[r2SCAN meta-GGA] PtNi3Ta4B4 (space group Pm): modulus of rigidity (G) = 174 GPa, modulus of elasticity in tension = 435 GPa